[r²SCAN] hcp Ru(0001) / Nb-terminated A15 Nb3Al(001) junction, stack given from the bottom upwards, 17:4 matched surface cells, coherency strain up to 1.6%, azimuthal misorientation 7° between successive crystals' close-packed rows (remark: an idealized interface; the two crystals' first layers interlock): interplanar distance across the Ru/Nb3Al interface (Ru lower, Nb3Al upper) = 0.42 Å
[r²SCAN] Si-terminated fluorite CoSi2(111) / 7 atomic planes of N-terminated rock-salt TaN(111) / Si-terminated fluorite CoSi2(111) junction, written from the bottom layer up, lattice-matched with 9:13:9 surface cells, strains up to 0.4%, close-packed rows misoriented by 14° at the lower interface and 14° at the upper, upper lead in the same crystal orientation as the lower (remark: an idealized interface; a layer is distorted or partly rebuilt): interfacial separation between TaN and the underlying CoSi2 = 2.61 Å, shortest Si-N distance across the bottom TaN/CoSi2 interface = 2.01 Å, shortest Si-Ta distance across the bottom TaN/CoSi2 interface = 2.50 Å, shortest Co-N distance across the bottom TaN/CoSi2 interface = 3.35 Å